magnesium dichloride (P4₂/mnm, no. 136) by PBE → static dielectric constant 8.8
SiSn (Pm-3m) by TPSS (remark: doubtful: it includes the strain energy of another functional's geometry) → energy relative to the P-3m1 structure 145.6 meV/atom
YGaAl4N6 (Cm), +3% biaxial strain in the (100) plane by MACE-MPA-0 (machine-learned potential) → volume 12.4 Å³ per atom
ordered Hf₀.₅Zr₀.₅GeSe₄ (P2, no. 3) by PBE → formation energy -0.61 eV per atom